Calculated properties

1. amorphous SiO₂ surface at a coverage of 4.1 OH per nm², surface O atom (bonded to H and Si, and to Si of the adsorbate; 0.5 Å below the adsorbate-free surface's top heavy atom) beside intact adsorbed SiH2, adsorbate coverage of 0.69 per nm²: r2SCAN+rVV10 (remark: one small patch, and a learned potential made the glass; the surface is metastable, as it has a lower form; at best metastable, as a reacted form is lower) bond length O-H 0.96 Å, bond length O-Si 1.68 Å, bond length O-Si (to the adsorbate) 1.99 Å